Task: estimate the r2SCAN+rVV10 result for the etch step (*O)3Si(OH) + H2O(g) + H2O(g) → (*O)2Si(OH)2 + *OH + H2O(g) (H2O breaking the Si-O back bond, with a second H2O as the proton's relay) on α-SiO₂ (cristobalite) (101) functionalized with 4.9 NH₂ groups per nm² (cell area 1.63 nm²) (remark: this method missed its lab check on barriers; a lower path may exist; the surface is metastable, as it has a lower form).
Answer: barrier height ΔE‡ above the adsorbed pre-reaction complex 1.63 eV, transition-state energy relative to the separated reactants 0.39 eV and reverse barrier from the adsorbed products 0.37 eV